DFT results

With r2SCAN, we obtain for the recoil ejection of Al from the surface of bare Al(111) surface (kick along the outward normal to the Al atom, which has 9 Al-Al bonds to the surface and is outermost, 0.83 nm² cell at 0 K) a mean length of its Al-Al bonds to the surface (before the kick) of 2.83 Å, a q_Bader of the kicked Al (before the kick) of 0.01 e and a mean Bader charge on the bonded Al neighbors before the kick of 0.00 e.